{"compound": "CoPt2Ni", "space_group": "R-3m", "system": "(11-20) surface, 6.7 Å film", "method": "HISS", "remark": "doubtful: it includes the strain energy of another functional's geometry", "surface energy [J/m²]": 2.0}
{"compound": "Al4PAsSb2", "space_group": "I-4", "system": "Be substituting for Al, 1 in 16", "method": "r2SCAN meta-GGA", "lattice constant a [Å]": 5.841, "lattice constant c [Å]": 11.66, "mean distance from the doped site to its 4 nearest neighbours [Å]": 2.383, "change in volume per atom [%]": -1.569}
{"compound": "Sr2Au3CuGa4", "space_group": "C222", "system": "neutral Au vacancy (4-fold site), 30-atom cell", "method": "vdW-DF2", "density of states within about 0.4 eV of the Fermi level [states/eV per atom]": 0.467}
{"compound": "Al1 Cu1 Dy1", "space_group": "P6̄2m, No. 189", "system": "(101̄0) slab, film thickness 6.0 Å", "method": "DFT (PBEsol)", "remark": "doubtful", "mean distance to the nearest neighbour [Å]": 2.636, "distance between the film's outermost nuclei [Å]": 4.862, "shortest distance between two atoms [Å]": 2.531}
{"compound": "Mg2LaZn4", "space_group": "I4/mmm", "method": "DFT (PBEsol)", "computed band gap [eV]": 0.0}
{"compound": "Au2 Hg2 Pt4 Zr1", "space_group": "Imm2, No. 44", "method": "MACE-MPA-0 (machine-learned potential)", "remark": "doubtful: the cell and its end members may not have kept one structure", "energy of mixing from ZrPt4Au4 and ZrPt4Hg4 in the I4/mmm structure [meV/atom]": -14.50}
{"compound": "Co2 Ge2 V1 W1", "space_group": "Pmn2₁, No. 31", "method": "r²SCAN+rVV10", "volume [Å³ per atom]": 13}
{"compound": "Al2 Ga1 P1 Sb2", "space_group": "P3m1, No. 156", "system": "substitutional In impurity at the Al site (next to 4 Sb), 1/18 substitution", "method": "BLYP", "remark": "doubtful: it includes the strain energy of another functional's geometry", "substitution energy [eV]": 0.8}
{"compound": "Nb1 Te4 Zr1", "space_group": "P3̄m1, No. 164", "method": "DFT-LDA", "density of states within about 0.4 eV of the Fermi level [states/eV per atom]": 0.528}
{"compound": "Cd1 Hg1 S3 Zn1", "space_group": "C2, No. 5", "method": "DFT (PBEsol)", "mean electron effective mass [electron masses]": 0.21}
{"compound": "YNiGe", "space_group": "Pnma", "system": "La substituting for Y, 1 in 8", "method": "r²SCAN+rVV10", "density of states within about 0.4 eV of the Fermi level [states/eV per atom]": 0.559}
{"compound": "Ag1 Au3 Sn1", "space_group": "C2/c, No. 15", "system": "(010) slab, film thickness 14.8 Å", "method": "optB88-vdW", "remark": "doubtful: it includes the strain energy of another functional's geometry", "surface energy [J/m²]": 1.3}
{"compound": "Al2 Ga2 In1 P5", "space_group": "I4̄m2, No. 119", "system": "(100) slab, film thickness 7.8 Å", "method": "DFT (PBEsol)", "mean distance to the nearest neighbour [Å]": 2.357, "distance between the film's outermost nuclei [Å]": 6.520, "shortest distance between two atoms [Å]": 2.318}
{"compound": "Ba2Ir3O8", "space_group": "C2/m", "system": "neutral O vacancy (site 2 of 3), 26-atom cell", "method": "r2SCAN meta-GGA", "largest shift of a host atom [Å]": 0.141}
{"compound": "ScFeSi", "system": "(100) film, about 10 Å thick (on the ordered crystal's own axes), with Co for the outermost Fe", "method": "DFT (PBEsol)", "computed band gap [eV]": 0.0}
{"compound": "Mg1 Mn2 O8", "space_group": "P3̄m1, No. 164", "system": "freestanding sheet, N = 2 layers", "method": "DFT-LDA", "electron affinity [eV]": 7.0}